[PBEsol] Co₂Pt₂NiAl, (110)-oriented slab, about 8 Å thick, with B for the outermost Al: average distance from each atom to its closest neighbor = 2.334 angstrom, z_max − z_min of the atomic positions = 5.693 angstrom, first-neighbor distance from a substitutional site to the film's host atoms = 1.993 angstrom
[PBEsol] Ba₂As, (100)-oriented slab, about 10 Å thick, with La for the outermost Ba: average distance from each atom to its closest neighbor = 3.173 angstrom, z_max − z_min of the atomic positions = 7.782 angstrom, first-neighbor distance from a substitutional site to the film's host atoms = 3.016 angstrom
[r²SCAN] PtAgCu₂(1 1 0) surface [P4/mmm, #123], 5.9 Å film: average distance from each atom to its closest neighbor = 2.593 angstrom, extent of the slab's atomic coordinates along the surface normal = 4.144 angstrom, shortest interatomic distance = 2.546 angstrom
[r²SCAN] TiTa₂Nb₆(0 0 1) surface [C2/m, #12], 20.1 Å film: average distance from each atom to its closest neighbor = 2.756 angstrom, extent of the slab's atomic coordinates along the surface normal = 19.00 angstrom, shortest interatomic distance = 2.584 angstrom
[r²SCAN] MgNi₂P₂(1 0 0) surface [I4/mmm, #139], 11.5 Å film: average distance from each atom to its closest neighbor = 2.298 angstrom, extent of the slab's atomic coordinates along the surface normal = 9.797 angstrom, shortest interatomic distance = 2.153 angstrom
[r²SCAN] Fe₄PtPd₂Ni₃(1 1 0) surface [P4mm, #99], 5.5 Å film: average distance from each atom to its closest neighbor = 2.468 angstrom, extent of the slab's atomic coordinates along the surface normal = 3.983 angstrom, shortest interatomic distance = 2.326 angstrom
[r²SCAN] ordered In₀.₈Al₀.₂As₀.₆Sb₀.₄(112̄0) surface [R3m, #160], 6.5 Å film: average distance from each atom to its closest neighbor = 2.629 angstrom, extent of the slab's atomic coordinates along the surface normal = 5.234 angstrom, shortest interatomic distance = 2.461 angstrom
[HSE06+D3] RhGaSe₃ [P2₁/m, #11], freestanding sheet, 2 layers: average distance from each atom to its closest neighbor = 2.411 angstrom, z_max − z_min of the atomic positions = 16.70 angstrom, mean layer spacing = 9.812 angstrom
[r²SCAN] K₂RuCl₄Br₂(1 0 0) surface [I4/mmm, #139], 10.4 Å film: average distance from each atom to its closest neighbor = 2.594 angstrom, extent of the slab's atomic coordinates along the surface normal = 10.28 angstrom, shortest interatomic distance = 2.312 angstrom
[r²SCAN] V₃Zn₂N(0 0 1) surface [P4₁32, #213], 6.5 Å film: average distance from each atom to its closest neighbor = 2.083 angstrom, extent of the slab's atomic coordinates along the surface normal = 5.647 angstrom, shortest interatomic distance = 1.798 angstrom
[r²SCAN] Mg₆Sn₅Bi(0 0 1) surface [Immm, #71], 7.2 Å film: average distance from each atom to its closest neighbor = 3.134 angstrom, extent of the slab's atomic coordinates along the surface normal = 4.881 angstrom, shortest interatomic distance = 3.102 angstrom
[r²SCAN] Zr2InN [R-3m], (11-20) surface, 6.5 Å film: average distance from each atom to its closest neighbor = 2.386 angstrom, extent of the slab's atomic coordinates along the surface normal = 4.851 angstrom, shortest interatomic distance = 2.105 angstrom
[r²SCAN] Pd₇Cu₄In(0 0 1) surface [P1̄, #2], 19.8 Å film: average distance from each atom to its closest neighbor = 2.634 angstrom, extent of the slab's atomic coordinates along the surface normal = 17.87 angstrom, shortest interatomic distance = 2.602 angstrom
[r²SCAN] La3Rh2CuIn3 [P-62m], (10-10) surface, 19.5 Å film: average distance from each atom to its closest neighbor = 2.866 angstrom, extent of the slab's atomic coordinates along the surface normal = 18.44 angstrom, shortest interatomic distance = 2.722 angstrom
[r²SCAN] Ca₆Sn₂O(1 1 1) surface [Fm3̄m, #225], 16.9 Å film: average distance from each atom to its closest neighbor = 2.636 angstrom, extent of the slab's atomic coordinates along the surface normal = 14.15 angstrom, shortest interatomic distance = 2.398 angstrom
[r²SCAN] AgCu₉(1 0 0) surface [C2/m, #12], 4.0 Å film: average distance from each atom to its closest neighbor = 2.448 angstrom, extent of the slab's atomic coordinates along the surface normal = 3.045 angstrom, shortest interatomic distance = 2.407 angstrom
[r²SCAN] CsCrTe2 [R-3m], (11-20) surface, 4.1 Å film: average distance from each atom to its closest neighbor = 2.964 angstrom, extent of the slab's atomic coordinates along the surface normal = 3.276 angstrom, shortest interatomic distance = 2.652 angstrom
[PBEsol] Ni₄Al(1 0 0) surface [Imma, #74], 7.6 Å film: average distance from each atom to its closest neighbor = 2.357 angstrom, extent of the slab's atomic coordinates along the surface normal = 5.820 angstrom, shortest interatomic distance = 2.278 angstrom
[PBEsol] BaCrS2 [P4/nmm], (100) surface, 9.1 Å film: average distance from each atom to its closest neighbor = 2.527 angstrom, extent of the slab's atomic coordinates along the surface normal = 6.998 angstrom, shortest interatomic distance = 2.326 angstrom
[r²SCAN] MgTaNi₂(1 1 0) surface [P4/mmm, #123], 6.5 Å film: average distance from each atom to its closest neighbor = 2.526 angstrom, extent of the slab's atomic coordinates along the surface normal = 4.337 angstrom, shortest interatomic distance = 2.391 angstrom
[PBEsol] Au4ZnGe [Fddd], (010) surface, 11.3 Å film: average distance from each atom to its closest neighbor = 2.670 angstrom, extent of the slab's atomic coordinates along the surface normal = 9.181 angstrom, shortest interatomic distance = 2.644 angstrom
[r²SCAN] nickel selenide (NiSe) [P6₃/m, #176], (0001) surface plane, 3.7 Å film: average distance from each atom to its closest neighbor = 2.226 angstrom, extent of the slab's atomic coordinates along the surface normal = 2.025 angstrom, shortest interatomic distance = 2.226 angstrom
[PBEsol] Co2Pt3Cu [P4/mmm], (101) surface, 10.4 Å film: average distance from each atom to its closest neighbor = 2.527 angstrom, extent of the slab's atomic coordinates along the surface normal = 9.322 angstrom, shortest interatomic distance = 2.345 angstrom
[r²SCAN] barium metavanadate (BaV₂O₆) [P2₁/c, #14], (0 1 0) surface plane, 10.6 Å film: average distance from each atom to its closest neighbor = 1.818 angstrom, extent of the slab's atomic coordinates along the surface normal = 10.01 angstrom, shortest interatomic distance = 1.623 angstrom